At the HSE06 (relaxed in HSE06) + transition-state theory with r²SCAN prefactors level, interstitial H in amorphous In-Zn oxide (In:Zn = 1:3) (mean over sites) (remark: a learned potential made the glass; not checked against measurements; only 7 of 28 sites gave a value; in r2SCAN it would probably ionise first at some sites; a larger cell would probably lower r2SCAN's barrier at most sites) shows a log10 of the lowest-barrier hop's rate per second (charge -1, from H on metal to a hydroxyl, at 100 °C) of 0.3, a log10 of the lowest-barrier hop's rate per second (charge -1, from H on metal to a hydroxyl, at 250 °C) of 4.0 and a log10 of the lowest-barrier hop's rate per second (charge -1, from H on metal to a hydroxyl, at 400 °C) of 6.1.

At the DD-PBE0 + transition-state theory with r²SCAN prefactors level, H interstitial in amorphous In-Ga-O (In:Ga = 1:2) (mean over sites) (remark: a learned potential made the glass; not checked against measurements; in r2SCAN it would probably ionise first at some sites; a larger cell would probably lower r2SCAN's barrier at most sites) shows a log10 of the lowest-barrier hop's rate per second (charge -1, from H on metal to a hydroxyl, at 100 °C) of -3.4, a log10 of the lowest-barrier hop's rate per second (charge -1, from H on metal to a hydroxyl, at 250 °C) of 1.3 and a log10 of the lowest-barrier hop's rate per second (charge -1, from H on metal to a hydroxyl, at 400 °C) of 4.1.

At the HSE06 + transition-state theory with r²SCAN prefactors level, H interstitial in amorphous In-Zn-O (In:Zn = 1:2) (mean over sites) (remark: a learned potential made the glass; not checked against measurements; in r2SCAN it would probably ionise first at some sites; a larger cell would probably lower r2SCAN's barrier at some sites) shows a log10 of the lowest-barrier hop's rate per second (charge -1, H moves among the metals, at 100 °C) of 3.8, a log10 of the lowest-barrier hop's rate per second (charge -1, H moves among the metals, at 250 °C) of 6.5 and a log10 of the lowest-barrier hop's rate per second (charge -1, H moves among the metals, at 400 °C) of 7.9.

At the HSE06 + transition-state theory with r²SCAN prefactors level, V_O in low-density a-InGaZnO₄ (5.53 g/cm³) (mean over sites) (remark: a learned potential made the glass; not checked against measurements) shows a log10 of the lowest-barrier hop's rate per second (charge +2, the vacancy moves, at 100 °C) of 3.7, a log10 of the lowest-barrier hop's rate per second (charge +2, the vacancy moves, at 250 °C) of 6.3 and a log10 of the lowest-barrier hop's rate per second (charge +2, the vacancy moves, at 400 °C) of 7.8.

According to r²SCAN + transition-state theory, an O vacancy holding two H in amorphous In-Zn oxide (In:Zn = 5:1) (mean over sites) (remark: a learned potential made the glass; not checked against measurements) has a log10 of the lowest-barrier hop's rate per second (charge 0, H moves among the metals, at 100 °C) of 3.6, a log10 of the lowest-barrier hop's rate per second (charge 0, H moves among the metals, at 250 °C) of 6.4 and a log10 of the lowest-barrier hop's rate per second (charge 0, H moves among the metals, at 400 °C) of 7.9.

At the DD-PBE0 + transition-state theory with r²SCAN prefactors level, an interstitial H₂ in amorphous InGaZnO_x (In:Ga:Zn = 3:1:1) (mean over sites beside voids) (remark: a learned potential made the glass; not checked against measurements) shows a log10 of the lowest-barrier hop's rate per second (charge 0, from H2 to one H on metal and a hydroxyl, at 100 °C) of 5.5, a log10 of the lowest-barrier hop's rate per second (charge 0, from H2 to one H on metal and a hydroxyl, at 250 °C) of 7.4 and a log10 of the lowest-barrier hop's rate per second (charge 0, from H2 to one H on metal and a hydroxyl, at 400 °C) of 8.4.

According to HSE06 + transition-state theory with r²SCAN prefactors, an interstitial H2 molecule in amorphous In-Ga-Zn oxide (In:Ga:Zn = 2:1:2) (mean over sites beside voids) (remark: a learned potential made the glass; not checked against measurements) has a log10 of the lowest-barrier hop's rate per second (charge 0, H2 moves to another place, at 100 °C) of 2.4, a log10 of the lowest-barrier hop's rate per second (charge 0, H2 moves to another place, at 250 °C) of 5.3 and a log10 of the lowest-barrier hop's rate per second (charge 0, H2 moves to another place, at 400 °C) of 6.9.

According to HSE06 + transition-state theory with r²SCAN prefactors, molecular H₂ at an interstitial site in a-In-Ga-O (In:Ga atomic ratio 3:1) (mean over sites beside voids) (remark: a learned potential made the glass; not checked against measurements) has a log10 of the lowest-barrier hop's rate per second (charge 0, H2 moves to another place, at 100 °C) of 2.1, a log10 of the lowest-barrier hop's rate per second (charge 0, H2 moves to another place, at 250 °C) of 5.1 and a log10 of the lowest-barrier hop's rate per second (charge 0, H2 moves to another place, at 400 °C) of 6.7.